Computed values

(001) facet of monoclinic-phase HfO2, fluorinated to 7.6 bridging F per nm², F atom (bonded to C; one of 2 alike) of intact adsorbed CHF3, areal coverage of 0.95 per square nanometer by r²SCAN ΔSCF on r²SCAN+rVV10 geometries (remark: its lab check passed, but had no case like this; one of several forms of this termination; the surface is metastable, as it has a lower form) -> F 1s core ionization energy (relative to the vacuum level of the surface with no adsorbate, calibrated using one experimental peak) 694.30 eV
α-cristobalite SiO2(101) with a single-silanol density of 4.9 nm⁻², reaction O-AlMeCl* + N2H4 → O-AlCl(NHNH2)* + CH4 (co-reactant's ligand exchange; following O-H* + AlMe2Cl → O-AlMeCl* + CH4; the grafted Al is bonded to one O and one OH of the surface), 1.63 nm² supercell by transition-state theory on HSE06-D3(BJ)//r²SCAN+rVV10 with a CCSD(T) cluster correction (remark: r2SCAN+rVV10 missed its lab check on barriers; a lower path may exist) -> log10 of the pseudo-first-order rate constant (s⁻¹) for reaction of a free site with the gas at 1 Torr and 300 °C -1.1, log10 of the pseudo-first-order rate constant (s⁻¹) for reaction of a free site with the gas at 1 Torr and 400 °C -0.8, log10 surface reaction rate constant (s⁻¹, from the adsorbed state, 100 °C) -7.2, log10 surface reaction rate constant (s⁻¹, from the adsorbed state, 200 °C) -3.2, log10 surface reaction rate constant (s⁻¹, from the adsorbed state, 300 °C) -0.6, log10 surface reaction rate constant (s⁻¹, from the adsorbed state, 400 °C) 1.2